First-principles data

With r2SCAN+U, we obtain for BaCaFe4O7 (Cc) a theoretical minimum direct band gap of 1.72 eV.